First-principles data

HSE06 with spin–orbit coupling gives holes in Bi2OSe2 in P4/nmm a thermopower S with 1e+18 carriers/cm³ at 600 K of 184 μV/K, a thermopower S with 1e+19 carriers/cm³ at 600 K of 342 μV/K, a thermopower S with 1e+20 carriers/cm³ at 600 K of 158 μV/K and a thermopower S with 1e+21 carriers/cm³ at 600 K of 85 μV/K.
r2SCAN with spin–orbit coupling predicts that holes in Hg3BeS4 in I-42m (remark: The undoped crystal's own electrons and holes change the coefficient by 10 μV/K or more up to 10¹⁸ per cm³ at 900 K, and the second set's often at heavier doping and lower temperature too. Those values hang on the gap, and on giving electrons and holes the same relaxation time. r2SCAN usually makes a gap too narrow. HSE06 gives these bands a gap of 1.38 eV) has a thermopower S with 1e+18 carriers/cm³ at 600 K of 687 μV/K, a thermopower S with 1e+19 carriers/cm³ at 600 K of 491 μV/K, a thermopower S with 1e+20 carriers/cm³ at 600 K of 300 μV/K and a thermopower S with 1e+21 carriers/cm³ at 600 K of 141 μV/K.
r2SCAN with spin–orbit coupling predicts that holes in Tl3SbS4 in P-1 has a thermopower S with 1e+18 carriers/cm³ at 600 K of 666 μV/K, a thermopower S with 1e+19 carriers/cm³ at 600 K of 468 μV/K, a thermopower S with 1e+20 carriers/cm³ at 600 K of 271 μV/K and a thermopower S with 1e+21 carriers/cm³ at 600 K of 89 μV/K.
r2SCAN with spin–orbit coupling gives holes in ZnBeTe2 in P-4m2 a thermopower S with 1e+18 carriers/cm³ at 600 K of 523 μV/K, a thermopower S with 1e+19 carriers/cm³ at 600 K of 331 μV/K, a thermopower S with 1e+20 carriers/cm³ at 600 K of 169 μV/K and a thermopower S with 1e+21 carriers/cm³ at 600 K of 58 μV/K.